Calculations on the reaction RuCp2 → C10H9Ru* + H* (by C-H scission, on the surface's metal atoms; RuCp2 = bis(cyclopentadienyl)ruthenium) on W(110) + (2×1)-O(3-fold hollow) at θ = 1/2 (supercell area of 1.13 nm²) with rev-vdW-DF2//r2SCAN+rVV10 (remark: not checked against measurements) yield a reaction energy with the products still adsorbed, referenced to the separated reactants of -0.83 eV.

Calculations on the reaction MoCl5 → MoCl4* + Cl* on ruthenium (0001) surface with an ordered (2×2) oxygen adlayer in hcp hollows at 1/4 monolayer coverage (supercell area of 1.01 nm²) with rev-vdW-DF2//r2SCAN+rVV10 (remark: not checked against measurements) yield an energy of the adsorbed products relative to the separated reactants, with surface annealing of -4.00 eV.

With HSE06-D3(BJ)//r2SCAN+rVV10, we obtain for the reaction O-H* + Ru(EtCp)2 → O-Ru(EtCp)* + EtCpH (Ru(EtCp)2 = bis(ethylcyclopentadienyl)ruthenium) at a full inhibitor layer of ethanol (bound by EtOH + OH* → C2H5O* + H2O; 3.4 per nm²) on amorphous MoO₃ with 4.1 OH/nm² (model of the native oxide on Mo) (supercell area of 1.46 nm²) (remark: not checked against measurements; its electronic state is in doubt; one patch of a glass that a learned potential made) a reaction energy with the products still adsorbed, referenced to the separated reactants of -0.27 eV and an energy of the separated products relative to the separated reactants of 0.93 eV.

With r2SCAN+rVV10, we obtain for the reaction O-H* + Ru(C6H6)(chd) → O-Ru(C6H6)(chd·H)* (Ru(C6H6)(chd) = (benzene)(1,3-cyclohexadiene)ruthenium) on β-Si3N4(0001) with 6.0 OH and 6.0 NH per nm² (1.50 nm² cell) (remark: not checked against measurements; the slab has a lower form) a reaction energy with the products still adsorbed, referenced to the separated reactants of -0.21 eV.

Calculations on the reaction MoCl5 → MoCl4* + Cl* at a full inhibitor layer of octylphosphonic acid (bound by OctPO3H2 → OctPO3H2*; 4.5 per nm²), less one molecule per cell, on amorphous Al₂O₃ surface with an OH density of 7.2 nm⁻² (supercell area of 1.11 nm²) with optB88-vdW//r2SCAN+rVV10 (remark: not checked against measurements; a product has no bond to the surface, and might desorb; a surface atom is drawn up, over an unknown barrier; one patch of a glass that a learned potential made; the reference layer relaxed to a lower form; the slab has a lower form) yield a reaction energy with the products still adsorbed, referenced to the separated reactants of -1.27 eV.

Calculations on the reaction CCTBA → Co2(CO)5(C6H10)* + CO (CCTBA = dicobalt hexacarbonyl tert-butylacetylene) at a full inhibitor layer of (dimethylamino)trimethylsilane (bound by SiMe3(NMe2) + H* → SiC3H9* + C2H7N; 2.8 per nm²), less one molecule per cell, on amorphous SiO₂ surface with an OH density of 4.1 nm⁻² (supercell area of 1.45 nm²) with ωB97M-V//r2SCAN+rVV10 (remark: not checked against measurements; its electronic state is in doubt; one patch of a glass that a learned potential made; the slab has a lower form) yield a reaction energy with the products still adsorbed, referenced to the separated reactants of 0.28 eV and an energy of the separated products relative to the separated reactants of 0.41 eV.

Calculations on the reaction O-H* + Hf(OtBu)4 → O-Hf(OtBu)3* + tBuOH (Hf(OtBu)4 = tetrakis(tert-butoxo)hafnium) on TiN(111) with a full monolayer of O at the next-layer N lattice sites and 1/3 ML H bonded to O (supercell area of 1.62 nm²) with RPBE//r2SCAN+rVV10 (remark: not checked against measurements) yield an energy of the separated products relative to the separated reactants of 0.29 eV.

With rev-vdW-DF2//r2SCAN+rVV10, we obtain for the reaction Ge-H* + MoCl5 → Ge-MoCl4* + HCl on Si₀.₅Ge₀.₅(100)-(2×1):H (1 H per dimer atom) (supercell area of 1.22 nm²) (remark: not checked against measurements; one random arrangement of the alloy) a reaction energy with the products still adsorbed, referenced to the separated reactants of -0.59 eV, an energy of the separated products relative to the separated reactants of -0.50 eV and a by-product desorption energy of 0.09 eV.